Computed values

Task: estimate the transition-state theory on optB88-vdW//r²SCAN+rVV10 result for (2,4-dimethylpentadienyl)(ethylcyclopentadienyl)ruthenium adsorbed on a full inhibitor layer of bis(dimethylamino)dimethylsilane (bound by SiMe2(NMe2)2 + H* → SiC4H12N* + C2H7N; 2.1 per nm²) on amorphous SiO2 with 4.1 OH per nm² (1.45 nm² cell) (remark: not checked against measurements; one patch of a glass that a learned potential made; the slab has a lower form; with estimated vibrations).
Answer: molecular desorption activation energy from the local Arrhenius slope at 250 °C 1.00 eV, log10 of the first-order rate constant for molecular desorption in s⁻¹ at 150 °C 7.0, log10 of the first-order rate constant for molecular desorption in s⁻¹ at 250 °C 9.3 and log10 of the first-order rate constant for molecular desorption in s⁻¹ at 350 °C 10.8